Calculated properties

crystal  system  functional  remark  film energy relative to the polar orthorhombic phase (Pca2_1) film [meV per formula unit]
antipolar orthorhombic (Pbca) HfO2 with La on 6.25% of the cation sites and compensating vacancies on 1.56% of the O sites  clamped to the polar phase's (111) plane at -1% biaxial strain, in its own lowest orientation, one quasi-random Hf30La2O63 cell  r2SCAN+rVV10  not checked against measurements  -10.5